Computed values

Task: estimate the r2SCAN result for Ba$_2$CaB$_2$Se$_4$O$_2$ [P$\bar{1}$, No. 2] (remark: without LO-TO splitting).
Answer: highest optical phonon frequency at Γ 1346 cm^-1

Task: estimate the PBEsol result for SrZnTeO5 [C2/c] (remark: without LO-TO splitting).
Answer: highest optical phonon frequency at Γ 755 cm^-1